Computed values

Si(100)-(2×1), with one H on each dimer atom, band of the antisymmetric C-H stretch of CH3 bonded to N (the lower in wavenumber of 2 such; 5 modes per cell) at the reacting site after the step Si-H* + HfCp(NMe2)3 → Si-Hf(C5H5)(NMe2)2* + HNMe2, 1.2 nm² cell by r²SCAN+rVV10 (remark: not checked against measurements; this method's intensities are noisy on Si and Ge, and weak ones by twofold or more; the product may have lower forms) → infrared intensity (per cell, field normal to the surface) 38 km/mol
amorphous SiO<sub>2</sub> with 4.1 OH/nm², band of the bend of OH bonded to Si (mixed with the Si-O stretch of OH bonded to Si; motion of the slab's own bonds; the higher in wavenumber of 2 such; one mode per cell) at the reacting site before the step O-H* + Si(nPr)Cl3 → O-Si(nPr)Cl2* + HCl, cell area 1.5 nm² by GGA-PBEsol (remark: not checked against measurements; one small patch, and a learned potential made the glass; less sure, as it couples to atoms that were held) → infrared intensity (per cell, field normal to the surface) 76 km/mol